With ωB97M-V/SMD//B3LYP-D4 with no outer waters, we obtain for the aqueous [Y(NH<sub>3</sub>)(OH)(H<sub>2</sub>O)<sub>6</sub>]²⁺ ion (eight-coordinate dodecahedral, singlet spin state) an energy of the highest occupied molecular orbital of -10.388 eV, an energy of the lowest unoccupied molecular orbital (which may be diffuse) of 0.329 eV, an implicit solvation energy of -902.8 kJ/mol and a dipole moment (origin at the center of mass) of 6.24 D.
With PBEsol on r²SCAN geometries, we obtain for Mn diffusion via vacancies in tetragonal Mo<sub>2</sub>N [No. 141] (Mo-site substitutional–vacancy pair, vacancy also on the Mo site) (remark: not checked against measurements; the host's order may not be its lowest; the perfect host can distort, which makes this less sure; a lower path may be missing; activation energies built on it missed their lab check) a diffusion barrier along [100] of 2.41 eV, an upper limit on the migration energy for diffusion in all three dimensions of 2.66 eV and a maximum saddle-point energy of the dopant-moving jumps, with the lowest dopant–vacancy pair as zero of 0.82 eV.
Calculations on the reaction Ta(NtBu)(NMe2)3 → Ta(NtBu)(NMe2)2* + NMe2* (Ta(NtBu)(NMe2)3 = (tert-butylimido)tris(dimethylamido)tantalum) at a full inhibitor layer of butanethiol (bound by BuSH → C4H9* + S* + ½ H2; 2.7 per nm²) on clean tungsten (110) surface (in-plane cell area 1.48 nm², pressure of the gas 10 Pa) with transition-state theory on rev-vdW-DF2//r²SCAN+rVV10 (remark: not checked against measurements; the inhibitors move aside, over an unknown barrier; with estimated vibrations) yield a common logarithm of the forward reaction rate coefficient (per second, from the adsorbed state) at 250 °C of -1.3.
With ωB97M-V//ωB97X-D3(BJ), we obtain for the gas-phase dissociative electron attachment e⁻ + InF3(NCMe) → InF2(NCMe)⁻ (as loosely held pieces) + F (NCMe: acetonitrile) (remark: not checked against measurements) a thermochemical threshold at 0 K of 1.62 eV.
With r2SCAN, we obtain for shandite (Ni<sub>3</sub>Pb<sub>2</sub>S<sub>2</sub>) (DFT-r2SCAN optimised crystal structure) a Sharvin conductance per unit area through the (0001) plane of 0.195 ×10¹⁵ S/m², a Sharvin conductance per unit area through the (10-10) plane of 0.232 ×10¹⁵ S/m², a Sharvin conductance per unit area through the (11-20) plane of 0.230 ×10¹⁵ S/m² and a Sharvin conductance per unit area through the (10-11) plane of 0.228 ×10¹⁵ S/m².
Calculations on the Σ89 (850)[001] symmetric tilt grain boundary in fcc Cu with LAK + Landauer transport (remark: the same calculation in r2SCAN missed its lab check) yield an area-specific resistance of 0.132 fΩ m², a 1 − T̄ (T̄ = mean electron transmission probability) of 13.3 % and a Landauer conductance divided by cross-sectional area of 1.009 ×10¹⁵ S/m².
With RPBE//r²SCAN+rVV10, we obtain for the etch step (*Si)SiH2Cl + HCl(g) → *SiH + SiH2Cl2(g) (HCl breaking the last Si-Si back bond) on Si(111) with a monolayer of H (one on each outermost Si atom) (1.15 nm² supercell) (remark: r2SCAN+rVV10 missed its lab check on barriers) an E<sub>a</sub> (from the adsorbed state) of 1.68 eV, an E(TS) − E(separated reactants) of 1.70 eV and a reverse barrier height measured from the adsorbed product state of 2.41 eV.
With r²SCAN + T-matrix and Boltzmann transport, we obtain for Al-site Li (Li<sub>Al</sub>) in cubic AlAs (defect charge -2, carrier-phonon scattering not included) (remark: this method missed its lab check on dopants that give free carriers; the defect's scattering is probably a little low; the change in the bonds probably reaches beyond the atoms calculated) a phononic thermal conductivity at 300 K with 1 × 10¹⁷ defects per cubic centimeter of 100 W/m·K, a k<sub>L</sub> (300 K, defect conc. 1e18 cm⁻³) of 97.7 W/m·K, a phononic thermal conductivity at 300 K with 1 × 10¹⁹ defects per cubic centimetre of 79.8 W/m·K, a lattice contribution to the thermal conductivity at 300 K with 1 × 10²⁰ defects per cm³ of 39.5 W/m·K and a 300 K lattice thermal conductivity at a defect density of 1E21 cm-3 of 14.9 W/m·K.
Calculations on the gas-phase dissociative ionization e⁻ + Ru(CO)2(NH3) → Ru(CO)2 + NH3⁺ + 2 e⁻ with PBE0-D3(BJ)//ωB97X-D3(BJ) (remark: not checked against measurements) yield a thermochemical threshold at 0 K of 11.44 eV.
Calculations on tetragonal Pd<sub>5</sub>ZnSe [No. 123] (DFT-r2SCAN optimised crystal structure) with r²SCAN with spin–orbit coupling + Boltzmann transport with a constant mean free path (remark: the same calculation in r2SCAN missed its lab check; a component's sign depends on the scattering that is assumed) yield a low-field Hall coefficient R<sub>0</sub> for H ∥ a at T = 295 K of 6.33 ×10⁻¹⁰ m³/C, a low-field ordinary Hall coeff. (295 K, B ∥ c, n-type negative) of -2.80 ×10⁻¹⁰ m³/C and a direction-averaged ordinary low-field Hall coefficient R<sub>H</sub> at 295 K (negative for electrons) of 3.28 ×10⁻¹⁰ m³/C.
With r²SCAN-D4//ωB97X-D3(BJ), we obtain for gaseous SeCl(SH) (name: chloro(sulfanyl)selenium) (remark: not checked against measurements) a vertical ionization energy of 9.12 eV, an IE_ad of 8.79 eV, an EA (vertical) of 0.54 eV, an adiabatic electron affinity of 1.99 eV and an anion vertical detachment energy of 3.24 eV.
Calculations on the gas-phase reaction Ir(C5Me5)(cod) → Ir(C5Me5) + cod (cod: 1,5-cyclooctadiene) with r²SCAN-D4//PBE0-D3(BJ) (remark: not checked against measurements) yield a bond dissociation enthalpy (BDE) at 298 K of 481.3 kJ/mol.
Calculations on a neutral P atom interacting with a neutral Pd atom in vacuum (head-on approach along the lowest potential curve found, at the stated c.m. energy) with scalar-relativistic Hartree-Fock (remark: not checked against measurements) yield a turning-point distance for a collision energy of 1000 eV of 0.542 Å and a turning-point distance for a collision energy of 3000 eV of 0.3699 Å.
With LAK with a full core hole on r²SCAN geometries, we obtain for an O atom (neighbours Ga at 1.83 Å (which has 4 O), Zn at 1.95 Å (5 O), Zn at 1.98 Å (4 O)) in amorphous InGaZnO4 (defect-free, quenched sample 8, rearranged to a lower form, 1 eV broadening, energy scale calibrated to ZnO's measured peak) (remark: such values missed their lab check; a learned potential made the glass) an onset energy of the oxygen K-edge NEXAFS spectrum at the 0.25 Mb level of 531.99 eV, an intensity-weighted mean energy of the O K-edge absorption (528–548 eV) of 538.54 eV, a location of the 1st of 3 maxima in the O K-edge absorption cross-section of 535.4 eV, an O K-edge NEXAFS peak energy (2nd peak out of 3) of 540.2 eV and an energy of the 3rd of 3 absorption maxima at the oxygen K edge of 543.5 eV.
Calculations on the fourth transition state in the aqueous cleavage of the Si-N bond of Si(NH2)3-NHSi(CH3)3 (a cluster model of SiCN) by HF2⁻ (3 further explicit waters, etchant at 1 mol/L, associative path; at this point: Si-N breaks) with B3LYP-D4/C-PCM yield a Si–N(leaving group) distance of 2.898 Å and a magnitude of the imaginary frequency ν‡ of 61 1/cm.
Calculations on Ga-site Cu (Cu<sub>Ga</sub>) in CuAu-type In<sub>0.5</sub>Ga<sub>0.5</sub>As (alternating In and Ga (001) planes (real alloy largely random), charge state -2) with r2SCAN (remark: such values missed their lab check; one k-point can split like atoms by about 0.3 eV) yield an initial-state As 3d core-level shift (CLS) in binding energy vs. pristine bulk, mean over 4 atoms 2.4 Å from the defect centre of -0.80 eV.
Calculations on cubic ScNi<sub>2</sub>Ga [No. 225] with RPBE (remark: not checked against measurements) yield a square of the Drude plasma energy, (ħω_p)² of 27.0 eV².
With r²SCAN+rVV10, we obtain for an interstitial W atom (W<sub>i</sub>) in CdI2-type HfS<sub>2</sub> (remark: this charge state isn't settled) a net atomic charge of W from Bader analysis, defect charge state +4 of 1.75 e, a net atomic charge of W from Bader analysis, defect charge state +3 of 1.56 e, a net atomic charge of W from Bader analysis, defect charge state +2 of 1.35 e and a net atomic charge of W from Bader analysis, defect charge state 0 of 1.11 e.
With ωB97M-V//r²SCAN+rVV10 with a CCSD(T) cluster correction, we obtain for the reaction O-SiHCl2* + H2O → O-SiHCl(OH)* + HCl (co-reactant's ligand exchange; following O-H* + SiHCl3 → O-SiHCl2* + HCl; the grafted Si is bonded to one O of the surface) on α-cristobalite SiO<sub>2</sub>(101) surface with a single-silanol density of 4.9 nm⁻² (surface cell area 1.63 nm²) (remark: r2SCAN+rVV10 missed its lab check on barriers; the saddle covers only part of the step) an E<sub>a</sub> from the adsorbed state of 0.50 eV, an apparent activation energy (TS relative to the separated reactants) of -0.09 eV and an activation energy of the reverse reaction starting from the adsorbed products of 0.58 eV.
With rev-vdW-DF2, we obtain for the reaction TiCpCl2* + Al(CH3)2Cl2* → Ti(CH3)CpCl2* + Al(CH3)Cl2* on Al-terminated Al3Ti(110) (remark: this method puts whole depositions too far uphill) an energy change of the surface reaction, each species adsorbed on its own of 0.31 eV.
With DD-PBE0 on HSE06 geometries, we obtain for O-site C (C<sub>O</sub>) in baddeleyite (ZrO<sub>2</sub>) (charge +3, spin 1/2, on the O site with 3 Zr at a mean 2.09 Å, about C1 symmetry, nucleus: Zr with 6 O at 2.03 to 2.32 Å and 1 C at 2.48 Å, 2.48 Å from the atom with the most spin) a ⁹¹Zr quadrupole coupling constant C<sub>Q</sub> of -32.8 MHz and a N↑ − N↓ in the atom's Voronoi cell of 0.061 electrons.
Calculations on hexagonal ZrNiAl [No. 189] (DFT-r2SCAN optimised crystal structure) with HSE06 + Boltzmann transport with a constant relaxation time (remark: the same calculation in r2SCAN missed its lab check on Hall coefficients for a constant mean free path; so anisotropic that a polycrystal's value can lie far from the mean) yield a low-field Hall coefficient R<sub>0</sub> for H ∥ a at T = 295 K of -2.37 ×10⁻¹⁰ m³/C, a low-field ordinary Hall coeff. (295 K, B ∥ c, n-type negative) of 46.8 ×10⁻¹⁰ m³/C and a direction-averaged ordinary low-field Hall coefficient R<sub>H</sub> at 295 K (negative for electrons) of 14.0 ×10⁻¹⁰ m³/C.
With HSE06 + Boltzmann transport with a constant relaxation time, we obtain for orthorhombic CaAuGa [No. 62] (r2SCAN-relaxed structure, b < a < c) (remark: the same calculation in r2SCAN missed its lab check on Hall coefficients for a constant mean free path; the mean Hall coefficient's sign depends on the scattering that is assumed) a low-field Hall coefficient R<sub>0</sub> for H ∥ a at T = 295 K of 3.38 ×10⁻¹⁰ m³/C, an ordinary Hall coefficient for B ∥ b and ω<sub>cτ</sub> ≪ 1 at 295 K (R<sub>H</sub> < 0 for electrons) of -2.30 ×10⁻¹⁰ m³/C, a low-field ordinary Hall coeff. (295 K, B ∥ c, n-type negative) of 0.164 ×10⁻¹⁰ m³/C and a direction-averaged ordinary low-field Hall coefficient R<sub>H</sub> at 295 K (negative for electrons) of 0.415 ×10⁻¹⁰ m³/C.
Calculations on AlH<sub>3</sub>(N(CH<sub>3</sub>)<sub>3</sub>)(a) → AlH<sub>3</sub>(a) + N(CH<sub>3</sub>)<sub>3</sub>(a) on mixed Al/Ni-terminated NiAl (110) with RPBE//rev-vdW-DF2 (remark: only an estimate, as no saddle converged) yield an activation energy from the adsorbed reactant of 0.64 eV and a transition-state energy relative to the gas-phase reactant of -0.42 eV.
Calculations on CHNH<sub>2</sub>* → CHNH* + H* on Ni(111) with harmonic transition-state theory on r²SCAN+rVV10//rev-vdW-DF2 (remark: the same calculation in rev-vdW-DF2 missed its lab check on barriers) yield a log10 of the rate constant of the forward reaction in s⁻¹ at 200 °C of 4.6, a log10 of the rate constant of the forward reaction in s⁻¹ at 300 °C of 6.2, a log10 of the rate constant of the forward reaction in s⁻¹ at 400 °C of 7.3 and a log10 of the backward rate constant in site⁻¹ s⁻¹ at 300 °C and unit coverages of 1.0.
Calculations on the etch step (*Ge)(*GeH)(*Si)SiF + HF(g) + H2O(g) → (*GeH)(*Si)SiF2 + *GeH + H2O(g) (HF breaking the Si-Ge back bond, with H2O as the proton's relay) on hydrogen-passivated Si<sub>0.5</sub>Ge<sub>0.5</sub>(100)-2×1 surface with a single H bonded to every dimer atom (initial d(Si–F) = 1.61 Å, d(Si–Si) = 2.36 Å, d(Si–Ge) = 2.39 and 2.46 Å at the reacting Si, 2.39 Å bond cleaved, 1.22 nm² supercell) with r²SCAN+rVV10 (remark: not checked against measurements; one random arrangement of the alloy) yield a total adsorption energy of the two co-adsorbed reactants (negative for exothermic adsorption) of -0.92 eV, an energy of reaction for infinitely separated reactants and products of -0.71 eV, a reaction energy from separated reactants to adsorbed products of -1.07 eV and a desorption energy E<sub>des</sub> of the volatile product of 0.37 eV.
Calculations on the reaction Si-N + NH3 → Si-NH2 + H-N of one molecule with one Si-N bond in amorphous Si3N4 (lowest found in a search over such bonds) with r²SCAN on r²SCAN+rVV10 geometries (remark: barely checked against measurements; a learned potential made the glass; probably about 0.2 eV too low, to judge by coupled cluster on molecules; the attacked bond doesn't fully break) yield a TS energy (relative to the isolated molecule and bare glass) of 0.93 eV.
Calculations on the Rh(CH<sub>2</sub>CHCH<sub>2</sub>)<sub>3</sub>/purge/Si<sub>2</sub>H<sub>6</sub>/purge sequence for thermal RhSi ALD on MnP-structured RhSi(011) with Si termination (cell axes b < a < c) (doses: 10 Pa for 2 s then 100 Pa for 10 s, with 5 s purges) with a mean-field microkinetic model on rev-vdW-DF2 (worse than guessing on published processes) (remark: this model missed its lab check; growth from the precursor alone may be false; the precursor already loosens a ligand as it lands; the model has no sink for the precursor's carbon, so any that stays limits growth; rests on which adsorbates are assumed to crowd each other; the precursor may go on decomposing, so the real window may end far lower; the film may be impure) yield a lower limit of the ALD temperature window (scanned from 50 to 400 °C) of 300 °C.
Calculations on the reaction CF3C(O)CO* → CF3CO* + CO* on Rh(211) with rev-vdW-DF2 (remark: this method missed its lab check) yield an activation energy from the adsorbed reactant of 0.43 eV.
With r2SCAN, we obtain for an In atom (bonded to 5 O; 3.92 Å from the defect) at an O vacancy holding one H (charge +1; as H on metal; the missing O was bonded to 1 In and 3 Ga; nearest metals Ga at 1.8 Å, In at 2.0 Å, Ga at 2.5 Å, Ga at 2.7 Å and Ga at 3.0 Å) in amorphous indium gallium oxide with an atomic In:Ga ratio of 1:1 (remark: such values missed their lab check, which had only other elements; a learned potential made the glass) an indium-115 quadrupolar coupling C_Q of 315 MHz and an EFG tensor asymmetry of 0.64.
With r2SCAN, we obtain for an In atom (bonded to 6 O; 3.77 Å from the defect) at interstitial H (charge -1; as H on metal; nearest metals Zn at 1.7 Å, Zn at 1.8 Å, In at 2.6 Å, In at 2.9 Å and Ga at 3.0 Å) in amorphous indium gallium zinc oxide with an atomic ratio of In:Ga:Zn = 5:1:6 (remark: not checked against measurements; a learned potential made the glass; usually not the lowest form at this charge; without the cell's charged background, about 0.2 eV higher per unit of positive charge; with the core hole its sign may differ) an initial-state In 1s binding energy relative to the average for indium in the defect-free film of 0.38 eV and a change in the atom's initial-state In 1s binding energy on introducing the defect of 0.29 eV.
With r²SCAN + T-matrix and Boltzmann transport, we obtain for N on O's site in β-Ga2O3 [C2/m] (threefold (two tetrahedral Ga neighbors) O site, charge -1, no free-carrier scattering, 1e20 defects/cm³, averaged over directions) (remark: this method missed its lab check on dopants that give free carriers; the defect's scattering is probably a little low; probably a little high, from the phonon mesh) a relative reduction in κ<sub>ph</sub> (300 K) of 3.4 % and an additional thermal resistivity at 300 K of 1.9 m K/kW.